formula, symmetry, system, theory, remark, result
rhombohedral Co4GeSi3, "R3, #146", "neutral Si on the Co site (SiCo) (next to 6 Co, 1 Ge and 6 Si), supercell of 32 atoms", PBEsol, -, average outward displacement of the defect's nearest neighbors 0.020 Å; largest displacement magnitude among host-lattice atoms 0.180 Å
HfSeTe, -, 2D sheet, LAK, doubtful, valence band maximum below the vacuum level 4.74 eV
VSe2 (vanadium diselenide), -, "Br substitutional on Se (Br_Se) in a sheet, 4.17% Br-doped", PBE, -, workfunction 4.92 eV
In2AlPAs2, Cm, "Fe substituting for Al, 25% Fe", PBE, "doubtful: the moment doesn't fit the electron count, so bands are partly filled on this k-mesh", net spin magnetization integrated over the cell 4.621 μB; maximum spin magnetic moment on a single atom 3.264 μB
Pd (palladium), -, "film, in (001) orientation,, thickness: approx. 10 Å", PBE, -, workfunction 4.92 eV
Hf3ZrC2N2, Pmm2, -, PBEsol, -, N(E) within ~0.4 eV of EF 0.207 states/eV per atom
monoclinic In2Sb2S3Te3, "Cm, #8", -, PET-OMat-S+D3(BJ) (machine-learned potential), -, lowest q = 0 optical phonon frequency ν_opt (minus sign if imaginary) 40.33 1/cm
tetragonal TiPdZn2, "P4/mmm, #123", -, PBE, doubtful: it includes the strain energy of another functional's geometry, formation energy -0.31 eV per atom
monoclinic ScInGa2O6, "Cm, #8", -, PBE, doubtful: it includes the strain energy of another functional's geometry, formation energy -2.12 eV per atom
rhombohedral Rb2CaSnCl6, "R3, #146", -, PBE, -, lattice constant a 7.780 Å; cell parameter along the c axis 18.81 Å
In3AlAs4, Cm, "(010) surface, 8.4 Å film", HSE06@PBE, -, valence band maximum below the vacuum level 5.36 eV
InAlO3, R3c, "(11-20) surface, 5.2 Å film", PBEsol, -, valence band maximum below the vacuum level 6.48 eV
zinc-blende ZnSe, F-43m, "In substituting for Zn, 1 in 16", PBEsol, -, lattice constant a 5.690 Å; mean distance between the dopant and its 4 nearest neighbours 2.698 Å; atomic volume change ΔΩ/Ω0 2.833 %
(100) α-ThSi2-type lanthanum disilicide surface, "I4_1/amd, #141", 8.5 Å thick film, PBE, doubtful: it includes the strain energy of another functional's geometry, surface energy 0.99 J/m²
K6Cl5Br, C2/m, "S substituting for Cl (site 1 of 3), 20% S", PBEsol, doubtful, maximum spin magnetic moment on a single atom 0.525 μB
GeBiSbSe4, R3m, "neutral Se vacancy (next to 3 Ge and 3 Sb), 28-atom cell", rev-vdW-DF2, -, average outward displacement of the defect's nearest neighbors -0.086 Å; largest displacement magnitude among host-lattice atoms 0.311 Å